We ran optB88-vdW on CdPbSeSn2Te3 [No. 47] and found that its electronic density of states near the Fermi level (within about 0.4 eV) is 0.136 states/eV per atom. When neutral germanium on the lead site in GePb [No. 216] (32-atom supercell) is calculated with LDA, the electronic density of states near the Fermi level (within about 0.4 eV) is 0.118 states/eV per atom. We ran PBEsol on aluminum replacing mercury in CsCl-type CaHg (substituted fraction x = 1/16) and found that its electronic density of states near the Fermi level (within about 0.4 eV) is 0.592 states/eV per atom. We ran PBE on ZrTi4N5 [Immm] and found that its electronic density of states near the Fermi level (within about 0.4 eV) is 0.429 states/eV per atom. When Mo3Se8Ta [No. 8] is calculated with LDA, the electronic density of states near the Fermi level (within about 0.4 eV) is 0.349 states/eV per atom. We ran PBE+D3(BJ) on a neutral S vacancy (site 2 of 4) in Ta3NbS8 [Cm] (24-atom cell) (remark: doubtful) and found that its electronic density of states near the Fermi level (within about 0.4 eV) is 0.501 states/eV per atom. When Ca5Sr3 [No. 139] is calculated with r²SCAN+D3(BJ), the electronic density of states near the Fermi level (within about 0.4 eV) is 1.134 states/eV per atom, the Hill shear modulus is 7.21 GPa, the Hill-averaged Young's modulus is 18.75 GPa, the ν_H is 0.300, the longitudinal wave velocity of the polycrystalline aggregate is 3.508 km s⁻¹ and the transverse acoustic velocity v_T in polycrystalline form is 1.875 km s⁻¹. When VZrCN [P3m1] is calculated with PBE, the electronic density of states near the Fermi level (within about 0.4 eV) is 0.639 states/eV per atom, the near-E_F spin polarization is 0.61 % and the maximum local spin moment is 0.357 μB. When nitrogen replacing carbon (next to 3 Si and 1 Sn) in C2GeSi2Sn [No. 156] (substituted fraction x = 1/8) is calculated with r²SCAN, the electronic density of states near the Fermi level (within about 0.4 eV) is 0.090 states/eV per atom. When Pt3Li2 [C2/m] is calculated with LDA (remark: doubtful), the electronic density of states near the Fermi level (within about 0.4 eV) is 0.451 states/eV per atom. We ran PBEsol on hafnium replacing zirconium in rock salt zirconium mononitride (substituted fraction x = 1/16) and found that its electronic density of states near the Fermi level (within about 0.4 eV) is 0.309 states/eV per atom. We ran PBE on Al2CoNi [No. 51] and found that its electronic density of states near the Fermi level (within about 0.4 eV) is 0.544 states/eV per atom. When Co4C [Pm-3m] is calculated with optB88-vdW, the electronic density of states near the Fermi level (within about 0.4 eV) is 1.417 states/eV per atom, the near-E_F spin polarization is -54.39 % and the maximum local spin moment is 1.943 μB. We ran LDA on a neutral hafnium vacancy defect in C15 Fe2Hf [No. 227] (24-atom supercell) and found that its electronic density of states near the Fermi level (within about 0.4 eV) is 1.092 states/eV per atom, its near-E_F spin polarization is -4.60 %, its net spin magnetic moment per cell is 22.21 μB and its maximum local spin moment is 1.722 μB. We ran PBE on Nb substituting for Zr in a sheet of ZrTiTe4 (25% Nb) and found that its electronic density of states near the Fermi level (within about 0.4 eV) is 0.489 states/eV per atom. When a neutral lithium vacancy defect in layered LiO2Ti [No. 166] (28-atom supercell) is calculated with WC, the electronic density of states near the Fermi level (within about 0.4 eV) is 0.410 states/eV per atom.